Simulation summary

Calculations on V7Mo2 (C2/m) (+1.5% biaxial strain in the (100) plane) with PET-MAD-S 1.6 (machine-learned potential) yield an atomic volume of 14.2 Å³/atom.
Calculations on Cd4Pd2GaAl (P-6m2) with DFT (PBEsol) yield an atomic volume of 18.1 Å³/atom.
Calculations on ErSc2Ga4 (I4/mmm) with DFT (PBEsol) yield an atomic volume of 19.5 Å³/atom.
With rev-vdW-DF2, we obtain for H3Se2 (P1) (remark: doubtful: two programs disagree under rev-vdW-DF2) an atomic volume of 16.8 Å³/atom.
With DFT (r2SCAN), we obtain for Ti2Mn2Co2AlGe (P-4m2) (remark: doubtful) an atomic volume of 13.4 Å³/atom.
With hybrid DFT (HSE06), we obtain for NaAgI6 (P-1) (+0.75% biaxial strain in the (001) plane) an atomic volume of 46.9 Å³/atom.
With PET-OMat-S (machine-learned potential), we obtain for Ca3Hg2As4 (C2/m) an atomic volume of 24.6 Å³/atom.
Calculations on FeCoSn (P63/mmc) with MACE-MPA-0 (machine-learned potential) yield an atomic volume of 14.4 Å³/atom.
Calculations on Pt3TiTeSe7 (P3m1) (at 1 GPa) with r2SCAN+rVV10 yield an atomic volume of 21.7 Å³/atom.
Calculations on FeGe2 (P4/mmm) (spins alternating (110) planes) with DFT (PBEsol) yield an atomic volume of 14.1 Å³/atom.
With OFR2, we obtain for IrRhSi2 (P21/m) (-1% biaxial strain in the (010) plane) an atomic volume of 13.8 Å³/atom.
Calculations on TiWRu3Co3 (P-4m2) with DFT (PBEsol) yield an atomic volume of 12.5 Å³/atom.